| Crystal | Case | Theory | Remark | Result |
|---|---|---|---|---|
| hydroxylated hexagonal La<sub>2</sub>O<sub>3</sub>(0001) (10.0 OH/nm²) | O atom (in CHO2; bonded to C; accepting an H bond from O) of reacted HCOOH (split into CHO2 (on La) and H (on O)), surface concentration Γ = 0.83 nm⁻² | r2SCAN ΔSCF on r2SCAN+rVV10 geometries | not checked against measurements; one of several forms of this termination; the surface is metastable, as it has a lower form; other products may be lower | ΔBE_initial(O 1s) vs. O bonded to C in HCOOH(g) -1.93 eV |
| α-cristobalite SiO<sub>2</sub>(101) slab with single (Q3) silanols at a coverage of 4.9 nm⁻² | O atom (in C2H7O3Si; bonded to 2 O) of the adsorbed product of the step O-SiHMe2* + O3 → O-SiMe2(OOOH)* (earlier: SiH2Me2 binds at O-H and loses H as H2), surface concentration Γ = 0.61 nm⁻² | r2SCAN ΔSCF on r2SCAN+rVV10 geometries | its lab check passed, but had no case like this; the product may have lower forms | O 1s BE shift from the substrate line (initial-state part only) 2.93 eV |